{"formula": "the transition state of the gas-phase protolysis Rh(acac)(cod) + N2H4 → Rh(NH2NH)(cod) + Hacac", "case": "singlet path; Hacac: acetylacetone (enol), acac: acetylacetonate, cod: 1,5-cyclooctadiene", "xc": "ωB97X-D3(BJ)", "Rh-O distance (breaking bond) [Å]": 2.60, "Rh-O Mayer bond order (breaking bond)": 0.13, "H-N distance (breaking bond) [Å]": 1.40, "H-N Mayer bond order (breaking bond)": 0.30, "Rh-N distance (forming bond) [Å]": 2.01, "Rh-N Mayer bond order (forming bond)": 0.96}
{"formula": "gaseous RhOCl2⁺", "case": "triplet, cation of: dichlorooxorhodium", "xc": "ωB97X-D3(BJ)", "remark": "a ground state's spin is unsure", "Rh-O distance [Å]": 1.625, "Rh-Cl distance (center to ligand) [Å]": 2.109, "Cl-Rh-Cl angle [degrees]": 119, "Cl-Rh-O angle [degrees]": 121}
{"formula": "the product complex of the gas-phase silylation Rh(hfac)(CO)2 + SiH4 → Rh(SiH3)(CO)2 + Hhfac", "case": "singlet; Hhfac: hexafluoroacetylacetone (enol), hfac: hexafluoroacetylacetonate", "xc": "ωB97X-D3(BJ)", "Rh-O distance (bond that the reaction breaks) [Å]": 2.96, "Rh-O Mayer bond order (bond that the reaction breaks)": 0.07, "H-Si distance (bond that the reaction breaks) [Å]": 5.05, "H-Si Mayer bond order (bond that the reaction breaks)": 0.00, "Rh-Si distance (bond that the reaction forms) [Å]": 2.38, "Rh-Si Mayer bond order (bond that the reaction forms)": 0.84}
{"formula": "gas-phase protolysis Rh(C2H4)2(acac) + HCOOH → Rh(C2H4)2(HCOO) + Hacac", "case": "Hacac: acetylacetone (enol), acac: acetylacetonate", "xc": "ωB97X-D3(BJ)", "Rh-O distance (reacting bond in the first reactant) [Å]": 2.05, "Rh-O Mayer bond order (reacting bond in the first reactant)": 0.72, "Hirshfeld charge on the Rh in the first reactant [e]": 0.36, "H-O distance (reacting bond in the second reactant) [Å]": 0.97, "H-O Mayer bond order (reacting bond in the second reactant)": 0.95}
{"formula": "gaseous Rh(dmae)⁺", "case": "doublet, cation of: (2-dimethylaminoethoxo)rhodium", "xc": "ωB97X-D3(BJ)", "Rh-O distance [Å]": 1.823, "Rh-N distance [Å]": 2.040, "N-Rh-O angle [degrees]": 87}
{"formula": "gaseous Rh(OH)3⁺", "case": "doublet, cation of: trihydroxorhodium", "xc": "ωB97X-D3(BJ)", "Rh-O distance (center to ligand) [Å]": 1.786, "smallest O-Rh-O angle [degrees]": 119, "largest O-Rh-O angle [degrees]": 120}
{"formula": "gaseous Rh(thd)", "case": "name: (2,2,6,6-tetramethyl-3,5-heptanedionato)rhodium", "xc": "ωB97X-D3(BJ)", "remark": "a ground state's spin is unsure", "Rh-O distance (center to ligand) [Å]": 1.983, "O-Rh-O angle [degrees]": 97}
{"formula": "protonolysis reaction RhCl3(g) + HCOOH(g) → Rh(HCOO)Cl2(g) + HCl(g)", "xc": "ωB97X-D3(BJ)", "Rh-O distance (new bond in the first product) [Å]": 2.07, "Rh-O Mayer bond order (new bond in the first product)": 1.01, "Hirshfeld charge on the Rh in the first product [e]": 0.55, "H-Cl distance (new bond in the second product) [Å]": 1.28, "H-Cl Mayer bond order (new bond in the second product)": 0.99}